Simulation summary

According to HSE06, monoclinic GaAlBAs3 (Pm, #6) has a formation energy of -0.26 eV/atom.
At the SCAN level, trigonal NaCu4S4 (P-3m1, #164) (remark: doubtful: it includes the strain energy of another functional's geometry) shows a formation energy of -0.49 eV/atom.
According to r²SCAN, tetragonal Sr5AgZn4 (P4/mmm, #123) has a formation energy of -0.18 eV/atom.
According to r²SCAN, monoclinic HfZr2Se2Te4 (Cm, #8) (remark: doubtful: it includes the strain energy of another functional's geometry) has a formation energy of -1.21 eV/atom.
According to LDA, tetragonal Zr4AuGe (P4/mcc, #124) (remark: doubtful: it includes the strain energy of another functional's geometry) has a formation energy of -0.57 eV/atom.
According to MACE-MPA-0+D3(BJ) (machine-learned potential), monoclinic Ag2SeS3Ta2O14 (Pm, #6) has a formation energy of -1.66 eV/atom.
According to PBEsol+D3, trigonal CaMgTeSO8 (P3m1, #156) has a formation energy of -1.85 eV/atom.
According to PBEsol, orthorhombic Mo7WCr (Fmm2, #42) has a formation energy of 0.03 eV/atom.
According to BEEF-vdW, monoclinic TaW5 (C2/m, #12) (remark: doubtful: it includes the strain energy of another functional's geometry) has a formation energy of -0.06 eV/atom.
According to PBEsol, rhombohedral Zr5C4 (R-3m, #166) has a formation energy of -0.85 eV/atom.
At the PET-OMat-S (machine-learned potential) level, monoclinic LuInSc2Tl4Se8 (C2/m, #12) shows a formation energy of -1.08 eV/atom.
According to r2SCAN+rVV10, tetragonal Mg5Ni (P4/mmm, #123) has a formation energy of -0.01 eV/atom.